At the DFT (r2SCAN) level, WCu7 in Fm-3m shows a bulk modulus B of 177 GPa.
According to DFT (r2SCAN), Cd4MnRh2 in No. 123 has a ⟨dNN⟩ of 2.736 Å, a lattice constant a of 4.440 Å, a cell parameter along the c axis of 6.589 Å and an average distance from the Cd site to its 12 nearest neighbors of 2.990 Å.
According to DFT (r2SCAN), ordered NiGe0.5Si0.5 in No. 4 has a near-Fermi-level density of states (DOS, window half-width ≈ 0.2 eV) of 0.351 states/eV per atom.
According to DFT (r2SCAN), ReNiSn in F-43m has a stiffness matrix element C12 of 121.7 GPa, a stiffness matrix element C44 of 59.31 GPa, a largest on-site spin moment of 2.262 Bohr magnetons, a Poisson's ratio (Hill) of 0.336, a longitudinal acoustic velocity (polycrystalline average) of 4.531 km s⁻¹ and a S-wave velocity of the polycrystalline material of 2.252 km s⁻¹.
At the hybrid DFT (HSE06) level, In2Al6Sb5As3 in P3m1 (-1.5% biaxial strain in the (0001) plane, other dimensions held) shows a strong optical absorption onset E_onset at 10 μm⁻¹ of 2.796 eV, a 589 nm reflectivity of 31.68 %, an index of refraction n for 589 nm light of 3.569, a 589 nm extinction coefficient of 0.145, an index of refraction n for 193 nm light of 1.147 and a 193 nm extinction coefficient of 2.548.
According to r2SCAN+D3(BJ), Ga2IBr in C2/m (-2.4% biaxial strain in the (001) plane, other dimensions held) has a strain energy per atom of 8.346 meV per atom and an average in-plane stress (σxx + σyy)/2 (tensile > 0) of -1.591 GPa.
According to hybrid DFT (HSE06), AlGa4InN6 in No. 143 (-1.5% uniaxial strain along [0001], other dimensions held) has a calculated smallest direct gap of 3.110 eV and a median optical excitation energy of 9.068 eV.
According to DFT (r2SCAN), BiSc4Te3 in No. 47 (on the lattice of Sc4BiSe3) has a ⟨dNN⟩ of 2.800 Å and an average distance from the Te site to its 6 nearest neighbors of 2.806 Å.
At the BEEF-vdW level, GaMn2Ta in No. 225 shows a formation energy of -0.20 eV per atom.
At the DFT (r2SCAN) level, Co2Sc3Zr2 in No. 12 (at 8 GPa) shows a lattice constant a of 10.77 Å, a lattice parameter b of 3.172 Å, a cell parameter along the c axis of 8.117 Å, a crystal density of 5.739 g/cc, a ⟨dNN⟩ of 2.518 Å and a d_min(Co–first shell) of 2.470 Å.
At the rVV10 level, C6H23N3NiO7Te in No. 2 shows a Hill-averaged shear modulus GH of 6.62 GPa, a modulus of elasticity (Hill average) of 17.82 GPa, a largest on-site spin moment of 1.555 Bohr magnetons and a Poisson's ratio (Hill) of 0.347.
According to DFT (r2SCAN), Sr3N2 in C2/m has a hole effective mass (harmonic mean over directions) of 1.459 m0.
At the r2SCAN+SOC level, Cs2PoBr6 in Fm-3m shows a calculated smallest direct gap of 2.090 eV.
At the hybrid DFT (HSE06) level, CoInMn2N in No. 123 (+1% biaxial strain in the (001) plane) shows a magnetic moment of 1.55 Bohr magnetons per atom.
According to HLE16, N4NbO2Sc2Ta in No. 6 has an average electron effective mass of 2.66 m0.
According to DFT (PBEsol), a 2D slab of ordered GeSe0.75Te0.25 has a hole effective mass (harmonic mean over directions) of 0.111 m0.